Computed values

Task: estimate the PBEsol on r2SCAN+rVV10 geometries result for a CaTiO$_{3}$-based perovskite alloy with 2 Bi on the Ca sublattice and 2 Sc on the Ti sublattice per 8 formula units (P1, one SQS, σ$_{ij}$ = 0, pseudocubic frame with a ≤ b ≤ c) (remark: not checked against measurements).
Answer: mean Z*$_{aa}$(Bi) 4.96 e, mean Born charge of bismuth in the b direction 4.29 e, average Born effective charge of Bi along the c axis 4.29 e, mean Z*$_{aa}$(Ca) 2.47 e, mean Born charge of calcium in the b direction 2.57 e and average Born effective charge of Ca along the c axis 2.59 e

Task: estimate the DD-RSH-CAM result for Si at the Sb position in Al$_{2}$SbAs (space group P$\bar{4}$m2) (alloy with an ordered atomic arrangement).
Answer: minimum Si–Al interatomic distance in charge state 0 2.44 Å and off-centre displacement of the Si atom at charge 0 0.07 Å

Q: What does RPBE//rev-vdW-DF2 give for the reaction Co(iPr-dad)2* → Co(iPr-dad)* + iPr-dad* on Co/Si-terminated CoSi(100) precovered with 2.6 CH3 per nm² (1.56 nm² cell, iPr-dad: 1,4-diisopropyl-1,4-diazabutadiene) (remark: any barrier to entering the layer is left out; no saddle, and the path may rise further)?
A: The E$_{a}$,app along the proposed path (gas-phase reactant as reference) is 3.03 eV.

Q: What does r²SCAN give for a Zn atom (bonded to 4 O; 2.49 Å from the defect) at interstitial H (charge +1; as a hydroxyl; nearest metals Zn at 2.4 Å, Zn at 2.5 Å, Zn at 2.5 Å, Zn at 2.6 Å and Zn at 2.6 Å) in amorphous gallium-zinc oxide (1:5 Ga:Zn) (remark: not checked against measurements; a learned potential made the glass; without the cell's charged background, about 0.2 eV higher per unit of positive charge; with the core hole its sign may differ)?
A: The initial-state Zn 1s core-level binding energy shift relative to the Zn average in the defect-free film is -0.13 eV and the ΔE$_{B}$(Zn 1s, initial state) with respect to the same site in the defect-free cell is 0.49 eV.

Q: What does PBEsol on HSE06 geometries give for a defect pair of Hf at the Al position and Ca at the Al position in sapphire (alumina) (charge +1, spin 1/2, about C1 symmetry, nucleus: Ca with 6 O at 2.06 to 2.41 Å, part of the defect, 4.07 Å from the atom with the most spin) (remark: the isotropic part lacks core polarization)?
A: The ⁴³Ca Fermi contact coupling is -5.02 MHz and the anisotropic ⁴³Ca hyperfine constant b (A∥ = a + 2b) is -4.20 MHz.

Q: What does HISS give for an undercoordinated Si atom with three C neighbours near the interface of 4H-SiC/SiO$_{2}$ on the polar faces of the 4H-SiC (0.8 Å into the 4H-SiC from interface 1, the Si face, (0001), of 4H-SiC against SiO2, total charge -1, reaction: Si-H → bare Si + H in a nearby bond) (remark: one path at one site in one model; the same calculation in HSE06 missed its lab check)?
A: The energy of the final state relative to the neutral passivated site alone and an electron at the conduction edge of 4H-SiC is 3.77 eV.

Task: estimate the HSE06 on r2SCAN geometries result for a Ga atom (neighbours O at 1.82, 1.84 and 1.88 Å; H at 1.59 Å; nearest metal Ga at 2.87 Å; 1.59 Å from the defect) at an O vacancy holding two H (charge +2; as one H on metal and a hydroxyl; the missing O was bonded to 3 Ga; nearest metals Ga at 1.8 Å, Ga at 2.1 Å, Ga at 2.1 Å, Ga at 3.1 Å and Ga at 3.6 Å) in amorphous indium-gallium oxide (1:5 In:Ga) (remark: such values missed their lab check; a learned potential made the glass).
Answer: NQCC C_Q for Ga-71 17.9 MHz and asymmetry parameter of the nuclear quadrupole interaction 0.59

Task: estimate the harmonic transition-state theory on RPBE//rev-vdW-DF2 result for the reaction Ru(cymene)(tmm)* → Ru(cyclo[C(C(CH3)2)CHCHC(CH3)CHCH])(tmm)* + H* on Ru(0001) precovered with 3.8 NH per nm² (1.59 nm² cell, cymene: p-cymene, tmm: trimethylenemethane) (remark: any barrier to entering the layer is left out; may be too fast, as any rise to the separated fragments isn't counted).
Answer: log10 of the unblocked reaction probability per gas-surface encounter at 300 °C (no blocking by the layer) -26.4

Task: estimate the r²SCAN result for an O atom (bonded to 2 Ga and 1 Zn; 2.97 Å from the defect) at interstitial H (charge -1; as a hydroxyl; nearest metals Zn at 2.2 Å, Zn at 2.5 Å, Ga at 2.5 Å, Ga at 2.7 Å and Ga at 2.7 Å) in amorphous gallium-zinc oxide (2:1 Ga:Zn) (remark: such values missed their lab check; a learned potential made the glass; the structure isn't a minimum in HSE06; metals trap two of the electrons; includes a lasting rearrangement of the glass).
Answer: NQCC C_Q for ¹⁷O 5.41 MHz and asymmetry parameter of the nuclear quadrupole interaction 0.54

Task: estimate the ωB97X-D3(BJ) result for the prereaction complex for gas-phase formation of Nb(CH$_{3}$CH$_{2}$O)F$_{4}$ and HF from NbF$_{5}$ and CH$_{3}$CH$_{2}$OH by protonolysis (multiplicity = 1).
Answer: Nb–F separation for the bond that undergoes scission in the reaction 1.88 Å, Mayer bond order for the niobium–fluorine bond that undergoes cleavage in the reaction 0.88, H–O separation for the bond that undergoes scission in the reaction 0.97 Å, Mayer bond order for the hydrogen–oxygen bond that undergoes cleavage in the reaction 0.94, d(Nb–O) for the bond formed by the reaction 2.25 Å and Nb-O Mayer bond order (bond formed by the reaction) 0.30

Q: What does rev-vdW-DF2 give for breakdown of CF$_{3}$C(O)$_{2}$CC(CF$_{3}$)O already adsorbed on rhodium (100) into CC(CF$_{3}$)O* and CF$_{3}$C(O)O* (remark: not checked against measurements)?
A: The surface reaction energy ΔE, each adsorbate in its own cell is -0.64 eV.

Q: What does HSE06 ΔSCF on r2SCAN geometries give for an O atom (neighbours Ga at 1.85 Å (which has 4 O), Zn at 1.99 Å (3 O), Zn at 2.07 Å (3 O), Zn at 2.10 Å (4 O); 2.45 Å from the defect) at an O vacancy (charge 0; the missing O was bonded to 1 Ga and 3 Zn; nearest metals Ga at 1.4 Å, Zn at 1.7 Å, Zn at 1.7 Å, Zn at 2.3 Å and Zn at 3.3 Å) in amorphous In-Ga-Zn oxide (In:Ga:Zn = 1:1:2) (remark: not checked against measurements; a learned potential made the glass)?
A: The oxygen 1s core-level binding energy minus its mean value in the film without defects is 0.14 eV.

Task: estimate the transition-state theory on PBEsol result for a single Mg adatom on bare GaN(10-10) (remark: the same calculation in r2SCAN+rVV10 missed its lab check on barriers; the adatom is metastable, as it's lower once it enters or rearranges the surface; the prefactor is assumed, and may be tenfold off).
Answer: single-path hopping rate in the most favorable direction at 25 °C 6.9e+08 s⁻¹, single-path hopping rate in the most favorable direction at 100 °C 5.4e+09 s⁻¹, single-path hopping rate in the most favorable direction at 250 °C 6.1e+10 s⁻¹ and single-path hopping rate in the most favorable direction at 400 °C 2.5e+11 s⁻¹

Task: estimate the r2SCAN ΔSCF on r2SCAN+rVV10 geometries result for a C atom (in a molecule with no bond to the surface; bonded to 2 O and C) of intact adsorbed EtCOOH on OH/H-terminated Si(100)-(2×1) (one of each per dimer, all OH on the same side of the dimer row) (adsorbed at a surface density of 0.85 × 10¹⁴ per cm²) (remark: not checked against measurements; the surface is metastable, as it has a lower form; at best metastable, as a reacted form is lower; less sure, as electrons probably drifted into a level that the hole pulls down).
Answer: C 1s BE shift relative to the free EtCOOH molecule (C bonded to 2 O and C) -1.44 eV and final-state (screening) part of the C 1s shift (relative to C bonded to 2 O and C in gaseous EtCOOH) -1.73 eV

Task: estimate the rev-vdW-DF2 on r2SCAN+rVV10 geometries result for the reaction Ta-N + H2 → Ta-H + H-N of one molecule with one Ta-N bond in Ta$_{3}$N$_{5}$ (amorphous) (for a single typical 2.01 Å bond, target Ta 6-fold coordinated by N, leaving N 4-fold by Ta at 87°, 94° and 152° to the bond) (remark: the same calculation in r2SCAN+rVV10 missed its lab check on reaction energies; a learned potential made the glass; other bonds change too; the search is unsure in glasses with a metal; the attacked bond doesn't fully break).
Answer: energy change on reaction, starting from the free gas and the gas-free glass (negative when favoured) 1.17 eV

Task: estimate the PBEsol ΔSCF on r2SCAN+rVV10 geometries result for a C atom (in C4H10O2Sb; bonded to 2 H, O and C; C-O 1.44 Å, C-C 1.51 Å) of the adsorbed product of the step O-H* + Sb(OEt)3 → O-Sb(OEt)2* + EtOH on α-cristobalite SiO2(101) with 4.9 single silanols per nm² (coverage 0.61 per nm²) (remark: not checked against measurements; the product may have lower forms; less sure, as electrons probably drifted into a level that the hole pulls down).
Answer: core-level C 1s binding-energy shift (relative to C bonded to 2 H, O and C in gaseous Sb(OEt)3) 0.20 eV